DFT results

1. a-Ni61Ta29Si10 (at.%): r²SCAN (remark: a learned potential made the glass; not converged) Seebeck coefficient at room temperature -1.0 μV K⁻¹
2. melt-quenched amorphous Si89B11 (2.267 g/cm3): r2SCAN+rVV10 (remark: a learned potential made the glass; this method failed its lab check; its conductivities tend to be low) thermal conductivity at 600 K from Allen-Feldman theory 0.812 W m⁻¹ K⁻¹
3. a-Co80Hf20: r²SCAN (remark: a learned potential made the glass) mass density (ρ) 10.7 g cm⁻³
4. melt-quenched amorphous Si25Te15Se60 (at.%): r2SCAN+rVV10 (remark: a learned potential made the glass; this method failed its lab check; its conductivities tend to be low) thermal conductivity at 600 K from Allen-Feldman theory 0.140 W m⁻¹ K⁻¹
5. melt-quenched amorphous (Al2O3)0.5(P2O5)0.195(SiO2)0.305: r2SCAN+rVV10 (remark: a learned potential made the glass) constant-volume specific heat (harmonic approximation, 100 K) 0.252 kJ/(kg K), constant-volume specific heat (harmonic approximation, 150 K) 0.411 kJ/(kg K), constant-volume specific heat (harmonic approximation, 200 K) 0.547 kJ/(kg K), constant-volume specific heat (harmonic approximation, 250 K) 0.661 kJ/(kg K), constant-volume specific heat (harmonic approximation, 300 K) 0.755 kJ/(kg K), constant-volume specific heat (harmonic approximation, 400 K) 0.892 kJ/(kg K)
6. amorphous Ge43Te38Se19: r2SCAN+rVV10 (remark: a learned potential made the glass; this method failed its lab check; its conductivities tend to be low) κ_AF(300 K) 0.160 W m⁻¹ K⁻¹, thermal diffusivity α at room temperature 0.122 mm²/s
7. amorphous Ti35Te65 oxide: r2SCAN+rVV10 (remark: a learned potential made the glass; this method failed its lab check; its conductivities tend to be low) κ_AF(300 K) 0.647 W m⁻¹ K⁻¹, thermal diffusivity α at room temperature 0.297 mm²/s
8. amorphous Zr41Hf37Ge22 oxide: r2SCAN+rVV10 (remark: a learned potential made the glass; this method failed its lab check; its conductivities tend to be low) κ_AF(300 K) 0.846 W m⁻¹ K⁻¹, thermal diffusivity α at room temperature 0.344 mm²/s
9. melt-quenched amorphous (La2O3)0.22(GeO2)0.11(TeO2)0.671: r2SCAN+rVV10 (remark: a learned potential made the glass) constant-volume specific heat (harmonic approximation, 500 K) 0.410 kJ/(kg K), constant-volume specific heat (harmonic approximation, 600 K) 0.421 kJ/(kg K)
10. amorphous Si83Ca17 oxide: r2SCAN+rVV10 (remark: a learned potential made the glass) constant-volume specific heat (harmonic approximation, 500 K) 0.947 kJ/(kg K), constant-volume specific heat (harmonic approximation, 600 K) 1.01 kJ/(kg K)
11. melt-quenched amorphous O45.45Si36.36N18.18, C atom occupying an O site, average over sites: r²SCAN (remark: the same calculation in HSE06 failed its lab check in oxides; a learned potential made the glass) (1+/2+) defect level above the top of the valence band -0.10 eV, (0/1+) defect level above the top of the valence band 0.82 eV, (1-/0) defect level above the top of the valence band 2.17 eV, (2-/1-) defect level above the top of the valence band 3.43 eV, (1-/1+) defect level above the top of the valence band 1.50 eV
12. amorphous Ta40Zr40Ge20 oxide: r2SCAN+rVV10 (remark: a learned potential made the glass) ⟨Z*⟩ of Ge 3.82 e, ⟨Z*⟩ of O -2.38 e, ⟨Z*⟩ of Ta 5.88 e, ⟨Z*⟩ of Zr 5.29 e